| Formula | Case | Method | Remark | Mean harmonic wavenumber weighted by IR intensity [cm-1] |
|---|---|---|---|---|
| OH-terminated amorphous SiO₂ (4.1 OH nm⁻²) | band of the bend of OH bonded to Si (mixed with the rock of CH3 bonded to C; rock of CH3 bonded to N; the highest in wavenumber of 3 such; 2 modes per cell) at the reacting site before the step (O)2Hf(NEtMe)2* + H2O → (O)2Hf(NEtMe)(OH)* + HNEtMe (earlier: Hf(NEtMe)4 binds at O-H and loses NEtMe as HNEtMe, then the grafted group loses NEtMe as HNEtMe to another O-H), 1.5 nm² cell | r²SCAN+rVV10 | such values missed their lab check in r2SCAN+rVV10; one small patch, and a learned potential made the glass | 1082 |